Calculated properties

Task: estimate the DFT-LDA result for S_N in zirconium(III) nitride (ZrN) (space group P3̄m1) (1 in 18) (remark: doubtful: it includes the strain energy of another functional's geometry).
Answer: substitution energy E_sub 1.8 eV

Q: What does HSE06 hybrid DFT give for the (110) surface of zinc-blende HgSe (space group F-43m) (11.1 Å film)?
A: The E_vac − E_CBM is 4.9 eV.

Q: What does DFT (PBE) give for Mo_V in vanadium metal (V) (space group Im3̄m) (1 in 32)?
A: The cell parameter a is 3.001 Å, the mean dopant–neighbour distance over the 8 closest atoms is 2.607 Å and the per-atom volume change ΔV/V0 is 0.460 %.

Task: estimate the DFT (PBE) result for a slab cut parallel to the (110) plane of ruthenium monoaluminide (RuAl) (about 11 Å thick).
Answer: WF 4.7 eV

Q: What does DFT (PBEsol) give for ordered PbTe₀.₂₅S₀.₇₅ (space group Pm3̄m) (remark: doubtful: the cell and its end members may not have kept one structure)?
A: The energy of mixing ΔE_mix (reference states: PbTe and PbS, both in space group Fm3̄m) is 72.56 meV atom⁻¹.

Q: What does DFT (PBE) give for neutral Oᵢ in ordered Cd₀.₅Zn₀.₅O (space group Pmm2) (under +1% of biaxial strain in the (100) plane (on the ordered crystal's own axes), 32-atom cell)?
A: The largest atomic shift in the host crystal is 0.833 Å.

Q: What does DFT (PBE) give for Sn_Ga in ordered Ga₀.₅Al₁.₅O₃ (space group R3) (1 in 4)?
A: The cell parameter a is 4.927 Å, the c is 13.30 Å, the mean dopant–neighbour distance over the 6 closest atoms is 2.205 Å and the per-atom volume change ΔV/V0 is 2.732 %.

Task: estimate the optB88-vdW result for a neutral Te-on-Sb antisite (site 2 of 4) in Sb4Se3Te3 (space group P1) (30-atom cell, from the pure elements) (remark: doubtful: it includes the strain energy of another functional's geometry).
Answer: formation energy 1.1 eV

Task: estimate the r2SCAN meta-GGA result for the (0001) surface of alpha-quartz SiO2 (space group P3221) (5.4 Å film).
Answer: E_vac − E_CBM 4.3 eV
Experiment gives SiO2 (phase not stated) an electron affinity of 0.9 eV.

Q: What does DFT (PBEsol) give for a C54 titanium disilicide(001) slab (4.2 Å film)?
A: The WF is 4.1 eV.
As measured, TiSi2 (Fddd) has a work function of 4 eV.

Q: What does SevenNet-0 (machine-learned potential) give for B_N (next to 2 Hf and 4 Zr) in ordered Hf₀.₇₅Zr₀.₂₅N (space group P4/mmm) (1 in 16)?
A: The substitution energy E_sub is 1.6 eV.

Q: What does PBE+D3(BJ) give for Hf₃TaSe₈ (space group C2/m)?
A: The formation energy from the elements is -1.2 eV/atom.